First-principles data

| Compound | System | Theory | Remark | Result |
|---|---|---|---|---|
| c-boron monoarsenide | B-site Cu, charge -2, no free-carrier scattering, 1e20 defects/cm³ | r2SCAN + T-matrix and Boltzmann transport | this method missed its lab check on dopants that give free carriers | lattice thermal conductivity at 200 K 201 W/(m K); lattice thermal conductivity at 400 K 125 W/(m K); lattice thermal conductivity at 600 K 98.8 W/(m K) |
| (10-12) twin boundary in WC-type MoP | - | RPBE | not checked against measurements | work of separation 3.12 J/m² |
| H adatom on Ru(0001) precovered with 12.6 O atoms per nm² | 1.59 nm² cell | rev-vdW-DF2 | - | shortest bond from adsorbate H to surface Ru 1.85 Å |
| amorphous indium gallium zinc oxide with an atomic ratio of In:Ga:Zn = 5:1:6 | Zn atom (bonded to 5 O; to 4 O without the defect; 2.34 Å from the defect) at an O vacancy holding one H (charge -1; as H on metal; the missing O was bonded to 2 In and 2 Zn; nearest metals Zn at 1.8 Å, In at 2.0 Å, Zn at 2.3 Å, In at 2.7 Å and In at 3.7 Å) | LAK on r2SCAN geometries | such values missed their lab check; a learned potential made the glass; it may ionize in a larger cell; metals trap two of the electrons, and in HSE06 such forms are almost never as stable as charge +1 | quadrupole coupling C_Q of ⁶⁷Zn 34.3 MHz |